Calculated properties

Formula, Symmetry, Case, Theory, Remark, Highest-frequency Γ mode without LO–TO splitting [cm⁻¹]
C20H12N4S4, No. 15, pressure: 2 GPa, rVV10, without LO-TO splitting, 3190
C6H8N2O2, No. 14, pressure: 8 GPa, HSE06+D3(BJ), without LO-TO splitting, 3270
CaNi2Sb2, No. 139, -, SevenNet-0 (machine-learned potential), without LO-TO splitting, 182
TiCuB, No. 63, -, PET-OMat-S (machine-learned potential), without LO-TO splitting, 848
SnGe7SeTe7, No. 8, -, PET-OMat-S (machine-learned potential), without LO-TO splitting, 178
PbHgZnSe3, No. 156, -, PET-OMat-S (machine-learned potential), without LO-TO splitting, 182
VHfCN, No. 160, -, DFT (PBEsol), without LO-TO splitting, 688
CaLaY2Te4, No. 10, -, PET-OMAD-S (machine-learned potential), without LO-TO splitting, 178
Nb4CuTe8, No. 216, -, DFT (PBEsol), without LO-TO splitting, 238
TaMoN2, No. 25, -, PET-MAD-S 1.6 (machine-learned potential), without LO-TO splitting, 560
Au2SnP2, No. 164, -, PET-MAD-S 1.6 (machine-learned potential), without LO-TO splitting, 192
Na2TaBr6, Fm-3m, -, SevenNet-l3i5 (machine-learned potential), without LO-TO splitting, 211
CaGaNO, Pca21, -, MACE-MPA-0 (machine-learned potential), without LO-TO splitting, 638
NbRuCu4, F-43m, -, HSE06 hybrid DFT, without LO-TO splitting, 385
CaAg6Sn2, No. 123, -, SevenNet-l3i5 (machine-learned potential), doubtful: it relaxed to a cell whose proportions differ from the given one's by over 8%; without LO-TO splitting, 144
Na2SeCl2Br4, No. 87, -, MACE-MPA-0+D3(BJ) (machine-learned potential), without LO-TO splitting, 261
Ag2TaPO6, No. 12, -, PET-MAD-S 1.6 (machine-learned potential), without LO-TO splitting, 1061
CdZrO3, Pnma, -, SOGGA, without LO-TO splitting, 746
W2CoAg4Cu, No. 123, -, SevenNet-0 (machine-learned potential), without LO-TO splitting, 208
Al6O, No. 166, -, r2SCAN meta-GGA, without LO-TO splitting, 676
Ca2Cu3AlSn4, P-4m2, -, PET-OMat-S (machine-learned potential), without LO-TO splitting, 266
FeSc2Si2, P4/mbm, -, PET-OMat-S (machine-learned potential), without LO-TO splitting, 409
La2FeCuGe2, No. 187, -, PET-OMat-S (machine-learned potential), without LO-TO splitting, 233
LuAu2, No. 191, +2.4% uniaxial strain parallel to [0001], r2SCAN meta-GGA, without LO-TO splitting, 156